Simulation summary

* Si3C5 (space group P-43m): Tersoff (force field) mixing energy relative to Si and C in the Fd-3m structure 89.14 meV per atom